Formula	Symmetry	Functional	Theoretical minimum direct energy gap [eV]
rhombohedral LuCu₃CrTc₃O₁₂	R-3, no. 148	r2SCAN+U	0.89